Computed values

[a mean-field microkinetic model on optB88-vdW//rev-vdW-DF2 (worse than guessing on published processes)] thermal-mode ALD Ru on Ru(10-11) (precursor: Ru(1,3-CHD)(CO)3, co-reactant: CH3OH), doses: 10 Pa for 2 s then 100 Pa for 10 s, with 5 s purges, chd: 1,3-cyclohexadiene (remark: this model missed its lab check; the precursor already loosens a ligand as it lands; the model has no sink for the precursor's carbon, so any that stays limits growth; unlimited, CVD-like growth from an endless supply of gas, with solid C favoured): net Ru GPC at 100 °C = 4.1 atoms/nm²